DD-r2SCANH with spin-orbit coupling run on cesium niobium technetium oxide Cs2Nb3TcO12 [P2_1] finished: computed band gap E_g = 3.65 eV
r2SCAN+rVV10 run on RbIF2 [Pa-3] finished: computed band gap E_g = 3.71 eV
hybrid DFT (HSE06) run on cesium thallium tin telluride CsTlSn2Te4 [I222] finished: computed band gap E_g = 0.57 eV
DFT (r2SCAN) run on Sn4SbAsTe4 [R-3m] finished: computed band gap E_g = 0.00 eV
hybrid DFT (HSE06) run on cesium bismuth cadmium chloride CsBiCdCl6 [P312] finished: computed band gap E_g = 5.06 eV
hybrid DFT (HSE06) run on GeNH [P-43m] finished: computed band gap E_g = 2.60 eV
DFT (r2SCAN) run on Ca2MgIn3 [P4/mmm] finished: computed band gap E_g = 0.00 eV
vdW-DF3-opt2 run on zirconium bromide ZrBr [R-3m] finished: computed band gap E_g = 0.00 eV
hybrid DFT (HSE06) run on Li-Tb-Ga compound Li2TbGa [Fm-3m] (remark: 4f levels left out) finished: computed band gap E_g = 0.00 eV
DFT (r2SCAN) run on BaCa2GeF2 [P-3m1] finished: computed band gap E_g = 0.88 eV
DFT (PBEsol) run on cesium gold phosphide CsAu4P4 [I-4m2] finished: computed band gap E_g = 0.00 eV
r2SCAN+rVV10 run on Na2Sn2I3Br3 [R3] finished: computed band gap E_g = 1.95 eV